Simulation summary

Compound & Symmetry & System & Theory & net magnetization [μ_B/atom] \\
\hline
tetragonal Cu3MoTi4 & P4/mmm, no. 123 & constrained to the Ti4MoRu3 lattice & BEEF-vdW & 0.24 \\